Calculated properties

BiAlWO6 [P31c]
functional: r²SCAN
volume: 12.5 Å³/atom

aluminum tantalum nitride (AlTa3N4) [P63/mmc]
functional: r²SCAN
volume: 10.1 Å³/atom

V2U2CuKO12 [P21/c]
functional: r²SCAN
electronic permittivity by r2SCAN: 3.88

Pd5Tl3 [C2/c], (111) surface
functional: r²SCAN
work function: 4.17 eV

SrY3GaS3 [Pm-3m], (100) surface
functional: r²SCAN
remark: on the Y2GaS side of (100), N next to Y, H to Ga and Y
barrier to splitting gaseous NH3 in r2SCAN: 0.18 eV
barrier to splitting adsorbed NH3 in r2SCAN: 1.11 eV
transition-state energy for splitting NH3 in r2SCAN: 0.18 eV
energy of NH3's fragments side by side in r2SCAN: -0.57 eV

CaBa2SeO6 [Fm-3m]
functional: HSE06
net moment: 0.00 μB/atom

titanium niobium nitride (TiNbN2) [P4/nmm]
functional: r²SCAN
bulk modulus: 309 GPa

barium niobium tungsten nitride (BaNbW2N6) [P63/mcm], (10-13) surface plane
functional: r²SCAN
surface energy: 0.02 J/m2

Sr-Pt compound SrPt [Fm-3m]
functional: r²SCAN
energy of formation: -0.69 eV/atom

Ti-Ta-Os compound TiTaOs2 [Fm-3m]
functional: r²SCAN
volume: 15.3 Å³/atom

barium lanthanum oxide (BaLa2O4) [Fd-3m]
functional: r²SCAN
density: 5.51 g/cm³
energy above competing phases: 22 meV/atom
cohesive energy: 6.44 eV/atom

nickel zirconium telluride (NiZr2Te4) [Pm], no spin
functional: r²SCAN
states at Fermi level: 0.078 per eV per atom

lead(II) chromate [P21/c]
functional: r²SCAN
energy of formation: -1.76 eV/atom
experimental value: formation enthalpy = -930.9 kJ/mol (298.15 K)

W4Mn2K3Cs9O24 [P1]
functional: r2SCAN+U
computed band gap: 0.57 eV

YFe3Co2 [P6/mmm]
functional: r²SCAN
density: 7.14 g/cm³
energy above competing phases: 70 meV/atom
cohesive energy: 4.68 eV/atom
states at Fermi level: 0.57 per eV per atom

Ag3Sr2AsO6 [C2/m]
functional: HSE06
net moment: 0.00 μB/atom

In2SiF6 [Fm-3m]
functional: r²SCAN
density: 4.11 g/cm³
cohesive energy: 4.37 eV/atom

copper cadmium indium sulfide (CuCd2InS4) [I-42m]
functional: HSE06
computed least direct gap: 1.47 eV
computed band gap with spin-orbit coupling: 1.46 eV

rubidium gadolinium lutetium oxide (Rb2GdLuO4) [P2/m]
functional: r2SCAN+U ΔSCF, scaled to measurement
estimated energy of Ce³⁺'s lowest 4f-5d absorption: 2.20 eV

AuTaO3 [C2/m]
functional: HSE06
computed band gap: 2.63 eV

Ga3BeCo8WTa3 [Pm-3m]
functional: r²SCAN
volume: 12.6 Å³/atom

molybdenum monoarsenide [P-6m2]
functional: r²SCAN
volume: 16.1 Å³/atom

Li11Ti5O16 [P-1]
functional: r²SCAN
shear modulus: 71 GPa
Young's modulus: 176 GPa

BaSrCaH4Cl2 [P4/nmm]
functional: r²SCAN
volume: 18.8 Å³/atom